r2SCAN meta-GGA predicts that WSb2O6 [Pmn21] has an E_f of -1.81 eV atom⁻¹. G0W0 from r2SCAN gives TiCu3Au [Cm] (start: r²SCAN) a G0W0 electron lifetime at 2 eV of 2.3 fs, a G0W0 electron inelastic scattering length at 2 eV of 1.1 nm, a τ_h at 2 eV (G₀W₀) of 12.3 fs, a hole IMFP at 2 eV (G0W0) of 4.1 nm and a G0W0 electron inelastic scattering length at 5 eV of 0.7 nm. r2SCAN meta-GGA predicts that Na2Ca2N [P-3m1] has a phonon-limited resistivity along the most conductive direction at room temperature of 4.04 μΩ·cm. r2SCAN meta-GGA predicts that the (010) surface of HfGeO4 (hafnium germanate) [Cmmm] has a surface energy σ of 1.14 J/m2. Boltzmann equation in r2SCAN gives half-Heusler ZrPdPb (temperature: 300) a κ_l,avg at room temperature (r²SCAN) of 10.04 W/mK, a lowest principal lattice thermal conductivity at room temperature from the phonon Boltzmann equation with r2SCAN force constants of 10.04 W/mK, a ratio of maximum to minimum directional lattice thermal conductivity at room temperature from the Boltzmann transport equation with the r2SCAN functional of 1.00, a mean phonon Γ/ω at room temperature (r2SCAN BTE) of 0.60 % and a fractional contribution of intermode tunnelling to κ_ph at room temperature from the phonon Boltzmann equation in r2SCAN of 0.00 %. r2SCAN meta-GGA gives the (231) surface of GaSn9 [I-4] a surface energy σ of 0.69 J/m2. r2SCAN+rVV10 gives CsRbMgGeTe4 [I-4] an E_f of -0.83 eV atom⁻¹. r2SCAN+U+rVV10 predicts that AlWO4 [C2/m] has an E_f of -2.69 eV atom⁻¹. r2SCAN meta-GGA predicts that CeZr7O16 [P-4m2] has a volume of 14.8 Å³/atom. HSE06 hybrid DFT predicts that PbTi3O7 [Cm] has a low-frequency dielectric constant of 43.5. Boltzmann equation in the hybrid HSE06 predicts that CuIrO2 [R-3m] (temperature: 300) has a Tr(κ_ph)/3 at room temperature at the HSE06 level of 102.8 W/mK, a lowest directional lattice thermal conductivity at room temperature from the Boltzmann transport equation with HSE06 of 70.60 W/mK, an anisotropy factor κ_lat(max)/κ_lat(min) at room temperature from the BTE with the HSE06 hybrid functional of 1.68, an average fractional linewidth Γ/ω at room temperature from the HSE06 phonon BTE of 0.22 % and a coherence (tunnelling) conductivity normalised to total κ_L at room temperature (HSE06 + BTE) of 0.07 %. r2SCAN meta-GGA predicts that Na4F [R-3m] has an incompressibility of 13 GPa. r2SCAN meta-GGA predicts that Fe8Co3Ni [P4/mmm] has a maximum magnetic moment on an individual atom of 3.03 Bohr magnetons, a net magnetization of 2.42 T, a modulus of the electron spin polarization P(E_F) of 5 % and a magnetic energy difference ΔE = E_other − E_FM (lowest-energy other order) of 211 meV per magnetic atom. r2SCAN meta-GGA gives VFeNi2B3 [Pnma] a volume of 8.7 Å³/atom. r2SCAN meta-GGA predicts that Hf4InGaC2 [Pmma] has an E_f of -0.82 eV atom⁻¹. r2SCAN+rVV10 predicts that the (114) surface of MgCd2As2 [I41/acd] (remark: perhaps lowered by a distortion) has a surface energy σ of 0.70 J/m2. r2SCAN+rVV10 predicts that OsV2N6H6 [P63/mcm] has a volume of 7.5 Å³/atom. HSEsol predicts that Cd3ZnSe4 [P-43m] has a low-frequency dielectric constant of 9.3. r2SCAN+DMFT at 600 K with a fixed double counting gives Fe6GeTe6S2 [C222] (double counting: fixed, bands: r2scan, kelvin: 600) a change in resistivity ρ on lowering the assumed scattering rate from Γ to Γ/10 of 9 % and a κ_e(600 K) from paramagnetic DMFT of 3.2 W/mK. r2SCAN+U+rVV10 gives CuCo4O5 [P-1] a magnetic moment per atom of 0.00 μB per atom. r2SCAN meta-GGA predicts that Mg2Zn2RuMo5N10 [P63/mmc] (remark: the magnetic order is undecided) has a magnetic moment per atom of 0.04 μB per atom. r2SCAN meta-GGA predicts that Zn3CrN4 [Pmn21] has a mass per unit volume of 5.60 g/cm^3, a decomposition energy (negative if stable) of -36 meV per atom and a cohesive energy of 3.65 eV atom⁻¹. r2SCAN meta-GGA gives AgP3 [I-42d] an incompressibility of 83 GPa. r2SCAN meta-GGA predicts that Fe4GaGeTe3 [P-3m1] has a rigidity modulus of 13 GPa and an E-modulus of 35 GPa.